{"compound": "a-InGaZnO₄ at a low density of 4.75 g/cm³", "system": "Zn atom (bonded to 4 O; 2.87 Å from the defect) at an O vacancy holding two H (charge +2; as one H on metal and a hydroxyl; the missing O was bonded to 1 In and 3 Zn; nearest metals Zn at 1.9 Å, In at 1.9 Å, Zn at 2.0 Å, Zn at 3.1 Å and Zn at 3.2 Å)", "method": "r2SCAN meta-GGA", "remark": "not checked against measurements; a learned potential made the glass; without the cell's charged background, about 0.2 eV higher per unit of positive charge; with the core hole its sign may differ", "initial-state Zn 1s binding-energy shift (relative to its element's mean in the defect-free film) [eV]": 0.20, "initial-state Zn 1s binding-energy shift (relative to the same atom without the defect) [eV]": 0.22}